Calculated properties

| crystal | symmetry | case | theory | remark | result |
|---|---|---|---|---|---|
| non-crystalline In-Zn oxide of metal composition In:Zn = 1:3 | - | O atom (bonded to 1 In and 3 Zn; 3.37 Å from the defect) at interstitial H (charge +1; as a hydroxyl; nearest metals Zn at 2.1 Å, Zn at 2.4 Å, In at 2.6 Å, In at 2.7 Å and Zn at 2.7 Å) | HSE06 on r2SCAN geometries | such values missed their lab check; a learned potential made the glass; includes a lasting rearrangement of the glass | ¹⁷O quadrupolar coupling constant C_Q -2.27 MHz |
| gas-phase reaction Bi(NMe2)3 → Bi(NMe2)2 + NMe2 | - | - | a collision-limit estimate on PBE0-D3(BJ) | not checked against measurements | log10(k∞,max/s⁻¹) at 200 °C 0.6; log10(k∞,max/s⁻¹) at 300 °C 4.0; log10(k∞,max/s⁻¹) at 400 °C 6.4 |
| methylated a-SiO₂ (SiOCH model) with 2.8 Si-CH₃ and 1.4 OH per nm² | - | Ge2H6 adsorbed, 1.45 nm² periodic slab model | ωB97M-V//r2SCAN+rVV10 | not checked against measurements; one patch of a glass that a learned potential made; the slab may have a lower form | adsorption energy of the intact molecule, negative when bound -0.49 eV |
| O-decorated asymmetric Σ75 (3 4̄ 0)/(2 1̄1 10) grain boundary (52.2°) in bcc W | - | lowest-energy structure located, 2.66 solutes per nm² | r2SCAN + Landauer transport | this method missed its lab check on pure metals' clean boundaries; the solute changed the boundary's structure; a lower structure may exist | solute contribution to the specific grain boundary resistance 0.1 fΩ m²; RA 1.73 fΩ m²; mean electron reflectance with the (3 4̄ 0) grain as the incident side 58.3 %; mean electron reflectance with the (2 1̄1 10) grain as the incident side 58.7 %; specific Landauer conductance (per unit area) 0.3385 ×10¹⁵ S/m² |
| graphene-supported Pt_2 cluster | - | adsorbed without reacting with the surface | r2SCAN+rVV10 | this method missed its lab check | energy of the heaped or upright form less the flat-lying form -0.29 eV |
| a free-standing (011) film of 10 cation layers cut from polar orthorhombic (Pca21) HfO2 | - | polar axis c, bare | one-shot HSE06 on r2SCAN+rVV10 orbitals and geometries | not checked against measurements; it may have no barrier to the lower form; only metastable; the k-mesh can miss a band edge | Eea relative to the bulk conduction-band edge (positively polarised face) -0.55 eV; bulk-based EA of the negatively polarized surface 2.38 eV |
| beryllium substituting for aluminum at the 180-degree domain wall on (101̄0) in wurtzite AlN | - | IDB*-type inversion domain wall (zigzag), defect in the -1 charge state, areal defect density 1/185 Å⁻², flat-wall migration | r2SCAN on r2SCAN+rVV10 geometries | not checked against measurements; uncorrected for its images' field, which can attract the wall | energy barrier for the domain wall to step through the defect in the easier direction 5.415 eV; activation energy of the single wall step that crosses the defect, taken in the harder direction 5.614 eV; largest overall uphill energy for the domain wall to get past the defect, easier of the two directions 6.178 eV; largest overall uphill energy for the domain wall to get past the defect, harder of the two directions 6.178 eV |
| freestanding anatase (I41/amd) TiO₂ (112) slab with 6 cation layers | - | 1 O replaced by NH on each surface per 29 Å² cell | one-shot HSE06 on r2SCAN+rVV10 orbitals and geometries | this method missed its lab check; sensitive to the arrangement of H; the k-mesh can miss a band edge | depth of the bulk valence band maximum below the average of the two surface vacuum levels 7.88 eV |
| SiHCl₃ on the bare (111) surface of bixbyite Y₂O₃ | - | molecularly adsorbed at 0.52 per nm² | ωB97M-V//r2SCAN+rVV10 | not checked against measurements; at best metastable, as a reacted form is lower in r2SCAN+rVV10 | adsorption energy, defined as E(adsorbate/surface) − E(surface) − E(free adsorbate) -1.83 eV |
| shandite-type Pd₃Tl₂S₂ | - | DFT-r2SCAN optimised crystal structure | HSE06 + Boltzmann transport with a constant mean free path | not checked against measurements | three-axis average of the transverse orbital MR at a field-mean free path product of 100 T nm 4.2 %; three-axis average of the transverse orbital MR at a field-mean free path product of 1000 T nm 120 %; orbital contribution to the longitudinal magnetoresistance at Bλ = 100 T nm, averaged over x, y and z 2.9 %; orbital contribution to the longitudinal magnetoresistance at Bλ = 1000 T nm, averaged over x, y and z 72 % |
| electron-impact cracking of FeF₂(CO) gas to FeF(CO)⁺ + F + 2e⁻ | - | - | B2GP-PLYP-D3(BJ)//ωB97X-D3(BJ) | not checked against measurements | 0 K thermochemical limit for the reaction 12.76 eV |
| reaction BF(NH₃)(g) + e⁻ → B(NH₃)(g) + F⁻(g) | - | - | CCSD(T)//ωB97X-D3(BJ) | not checked against measurements | 0 K thermochemical limit for the reaction 3.96 eV |
| gas-phase dissociative electron attachment e⁻ + ZnMe(OSiH3) → Zn(OSiH3)⁻ + CH3 | - | - | PBE0-D3(BJ)//ωB97X-D3(BJ) | not checked against measurements | 0 K thermochemical limit for the reaction 1.15 eV |
| cadmium monosulfide | P6₃mc | I2-type BSF on (0001), ε⊥ = +3% (tension positive), energies as enthalpies at the resulting constant normal stress | PBEsol on r2SCAN geometries | not checked against measurements | fault energy per unit area 5.5 mJ/m² |
| amorphous oxide with a metal composition of In:Ga:Zn = 2:1:3 | - | In atom (bonded to 6 O at 2.09 to 2.47 Å), melt-quench model no. 2, without defects | r2SCAN meta-GGA | such values missed their lab check, which had only other elements; a learned potential made the glass; the sign means little, as η is near 1 | ¹¹⁵In C_Q -229 MHz; electric-field-gradient (EFG) asymmetry η 0.98 |
| Al(Me-amd)Cl2 adsorbed on Al-terminated θ-CuAl2(001) | - | Me-amd: N,N'-dimethylacetamidinate | r2SCAN+rVV10//rev-vdW-DF2 | the same calculation in rev-vdW-DF2 missed its lab check on binding energies | ΔG of adsorption at 200 °C and a pressure of 10 Pa, harmonic adsorbate model -0.29 eV; ΔG of adsorption at 300 °C and a pressure of 10 Pa, harmonic adsorbate model 0.07 eV; ΔG of adsorption at 400 °C and a pressure of 10 Pa, harmonic adsorbate model 0.43 eV |